crystal  symmetry  system  theory  result
intermediate in the gas-phase formation of Ga(CH3)2Cl and Ti(CH3)Cl3 from Ga(CH3)3 and TiCl4 via ligand exchange  -  spin singlet, original and newly formed bonds coexisting  ωB97X-D3(BJ)  titanium–carbon distance for the bond that the reaction forms 2.44 Å; Ti-C Mayer bond order (bond formed by the reaction) 0.53
gaseous TiMe2⁺  -  doublet, cation of: dimethyltitanium  ωB97X-D3(BJ)  central atom–ligand distance d(Ti–C) 2.014 Å; C–Ti–C angle 116 °
gaseous Ti(vinyl)Cl3  -  -  PBE0-D3(BJ)  R(Ti-C), central atom-ligand 2.012 Å; R(Ti-Cl), central atom-ligand 2.176 Å; intrinsic atomic orbital partial charge on the central titanium 1.23 e; Bader charge of the central Ti atom 2.02 e
gaseous Ti(iBu)Cl3  -  -  PBE0-D3(BJ)  R(Ti-C), central atom-ligand 2.009 Å; shortest Ti-Cl distance, centre to ligand 2.179 Å; longest titanium-chlorine distance from centre to ligand 2.196 Å; intrinsic atomic orbital partial charge on the central titanium 1.23 e; Bader charge of the central Ti atom 1.99 e
Mo  Im-3m, No. 229  Ti_Mo-C_i pair, 108-atom host supercell  DFT-r2SCAN  distance between the titanium and carbon atoms in the most energetically favorable arrangement found 1.93 Å
gaseous TiMe3  -  -  PBE0-D3(BJ)  R(Ti-C), central atom-ligand 2.082 Å; intrinsic atomic orbital partial charge on the central titanium 1.25 e; Bader charge of the central Ti atom 1.65 e
transition state for the gas-phase ligand-exchange reaction Ti(CH3)Cl3 + BH3 → TiHCl3 + BH2CH3  -  singlet PES  ωB97X-D3(BJ)  breaking Ti–C bond length 2.04 Å; Mayer bond order of the breaking Ti–C bond 1.14; breaking B–H bond length 1.20 Å; Mayer bond order of the breaking B–H bond 0.92; bond-forming Ti···H distance 2.71 Å; MBO(Ti···H) for the bond being formed 0.05
gaseous Ti(CH2SiMe3)Cl3  -  -  PBE0-D3(BJ)  R(Ti-C), central atom-ligand 1.994 Å; R(Ti-Cl), central atom-ligand 2.184 Å; intrinsic atomic orbital partial charge on the central titanium 1.24 e; Bader charge of the central Ti atom 2.01 e